Simulation summary

A substitutional As atom complexed with a substitutional Be atom in cubic diamond (carbon) (charge 0, spin 1/2, about C3v symmetry, nucleus: C with 4 C at 1.53 to 1.54 Å, 6.2 Å from the atom with the most spin, mean of 3 alike) was studied in r2SCAN on HSE06 geometries (remark: in a test radical the isotropic part was over 25% off the all-electron value), where its ¹³C isotropic hyperfine parameter a_iso equals 5.61 MHz and its ¹³C anisotropic hyperfine parameter b (A∥ = a + 2b) equals 1.04 MHz.
Within r2SCAN on HSE06 geometries, Co on Si's site in 3C-SiC in F-43m (3C polytype, charge 0, spin 1/2, about Cs symmetry, nucleus: C with 3 Si at 1.87 to 1.90 Å and 1 Co at 1.93 Å, 1.93 Å from the atom with the most spin, mean of 2 alike) (remark: in a test radical the isotropic part was over 25% off the all-electron value) is found to have a ¹³C isotropic hyperfine parameter a_iso of -12.9 MHz and a ¹³C anisotropic hyperfine parameter b (A∥ = a + 2b) of -4.99 MHz.
Within r2SCAN on HSE06 geometries, a C atom occupying a B lattice site complexed with a C atom occupying a B lattice site in c-boron nitride (charge +1, spin 1/2, about Cs symmetry, nucleus: C with 4 N at 1.42 to 1.52 Å, part of the defect, 2.85 Å from the atom with the most spin) (remark: in a test radical the isotropic part was over 25% off the all-electron value) is found to have a ¹³C isotropic hyperfine parameter a_iso of -7.84 MHz and a ¹³C anisotropic hyperfine parameter b (A∥ = a + 2b) of -1.00 MHz.
Within PBEsol on HSE06 geometries, C on N's site next to Zn on Al's site in wurtzite AlN in P63mc (charge -1, spin 1/2, about C3v symmetry, nucleus: C with 3 Al at 1.91 Å and 1 Zn at 2.12 Å, part of the defect and with the most spin) is found to have a ¹³C isotropic hyperfine parameter a_iso of 28.2 MHz, a ¹³C anisotropic hyperfine parameter b (A∥ = a + 2b) of 45.1 MHz and a ∫(ρ↑ − ρ↓) dV over the atom's Voronoi cell of 0.517 electrons.
Within r2SCAN on HSE06 geometries, a C atom occupying an O lattice site complexed with a Ga atom occupying a Hf lattice site in ordered Hf0.5Zr0.5O2 in No. 7 (polar orthorhombic phase, Hf and Zr in alternate (001) planes, charge 0, spin 1/2, on the O site with 2 Hf and 1 Zr at a mean 2.11 Å, about C1 symmetry, nucleus: C with 1 O at 1.44 Å, 1 Ga at 1.90 Å and 1 Zr at 2.31 Å, part of the defect and with the most spin) (remark: this charge is never the stable one; in a test radical the isotropic part was over 25% off the all-electron value) is found to have a ¹³C isotropic hyperfine parameter a_iso of 166 MHz and a ¹³C anisotropic hyperfine parameter b (A∥ = a + 2b) of 72.2 MHz.
Within r2SCAN on HSE06 geometries, a C atom occupying an O lattice site complexed with a Ca atom occupying an Al lattice site in corundum (aluminum oxide) (charge -1, spin 1, about C1 symmetry, nucleus: C with 3 Al at 1.91 to 2.08 Å and 1 Ca at 2.34 Å, part of the defect and with the most spin) (remark: in a test radical the isotropic part was over 25% off the all-electron value) is found to have a ¹³C isotropic hyperfine parameter a_iso of 80.0 MHz and a ¹³C anisotropic hyperfine parameter b (A∥ = a + 2b) of -36.0 MHz.
A C atom occupying an O lattice site complexed with a Ti atom occupying a Ga lattice site in monoclinic gallium(III) oxide (charge 0, spin 1/2, on the Ga site with 6 O at a mean 2.00 Å and the O site with 3 Ga at a mean 1.87 Å, about Cs symmetry, nucleus: C with 2 Ga at 1.89 Å and 1 Ti at 1.91 Å, part of the defect and with the most spin) was studied in r2SCAN on HSE06 geometries (remark: this charge is never the stable one; in a test radical the isotropic part was over 25% off the all-electron value), where its ¹³C isotropic hyperfine parameter a_iso equals 123 MHz and its ¹³C anisotropic hyperfine parameter b (A∥ = a + 2b) equals 59.5 MHz.